Calculated properties

At the r²SCAN level, Ru2 Sc2 Ti1 in Cmmm shows a size of the Ti NMR quadrupolar coupling CQ of 6.27 MHz, a highest NQR transition frequency for Ti of 1.34 MHz, an EFG tensor eigenvalue Vzz for Ru of 3.76 ×10²¹ V/m², a η of the EFG at Ru of 0.35, a size of the Ru NMR quadrupolar coupling CQ of 41.8 MHz and a highest NQR transition frequency for Ru of 12.3 MHz.